Q: What does PBEsol give for CaAuAgIn (F-43m)?
A: The softest optical mode frequency at q = 0 (negative if unstable) is 62.82 cm-1.

Task: estimate the PBEsol result for Cd4ZnSTe4 (Imm2).
Answer: softest optical mode frequency at q = 0 (negative if unstable) 28.20 cm-1

Task: estimate the SevenNet-0 (machine-learned potential) result for CoPdNi4 (P3m1).
Answer: softest optical mode frequency at q = 0 (negative if unstable) 36.73 cm-1

Task: estimate the SevenNet-0 (machine-learned potential) result for VMnAl2 (F-43m).
Answer: softest optical mode frequency at q = 0 (negative if unstable) 123.7 cm-1

Task: estimate the PBEsol result for BaVAsO6 (P312).
Answer: softest optical mode frequency at q = 0 (negative if unstable) -87.00 cm-1

Task: estimate the PET-OMAD-S (machine-learned potential) result for HgZnS2 (Pna21).
Answer: softest optical mode frequency at q = 0 (negative if unstable) 30.67 cm-1

Q: What does PBEsol give for IrAl2 (P-62m)?
A: The softest optical mode frequency at q = 0 (negative if unstable) is 95.34 cm-1.

Q: What does PBEsol give for Nb2Mo (I4/mmm)?
A: The softest optical mode frequency at q = 0 (negative if unstable) is 189.3 cm-1.

Q: What does PET-OMAD-S (machine-learned potential) give for MgHg3SeTe3 (R3m)?
A: The softest optical mode frequency at q = 0 (negative if unstable) is 14.37 cm-1.

Task: estimate the PBEsol result for GaGeSb (R-3m).
Answer: softest optical mode frequency at q = 0 (negative if unstable) 38.48 cm-1

Q: What does MACE-MPA-0+D3(BJ) (machine-learned potential) give for NaLiBe2P2 (P-3m1)?
A: The softest optical mode frequency at q = 0 (negative if unstable) is 137.4 cm-1.

Task: estimate the PBEsol result for BaMg2Ag2Ga2 (R-3m).
Answer: softest optical mode frequency at q = 0 (negative if unstable) 47.54 cm-1